First-principles data

When tetragonal Al1 Re2 (I4/mmm) (0.2 at% Al above stoichiometry) is calculated with r²SCAN + transition-state theory with r²SCAN vibrations (remark: this method missed its lab check on diffusion in compounds; a lower path may exist), the Ea of Re net-transport diffusivity (not tracer) at 300 °C, ∥ c is 5.66 eV, the log10 of the mass-transport (non-tracer) diffusion coefficient of Re along the c axis in cm²/s at 100 °C is -78.0, the log10 of the mass-transport (non-tracer) diffusion coefficient of Re along the c axis in cm²/s at 300 °C is -51.3, the log10 of the mass-transport (non-tracer) diffusion coefficient of Re along the c axis in cm²/s at 400 °C is -43.9, the frequency factor D0 for net transport of rhenium along c, as distinct from tracer diffusion is 0.03 cm²/s and the activation volume for net-transport (non-tracer) diffusion of Re along the c axis is 0.78 atomic volumes.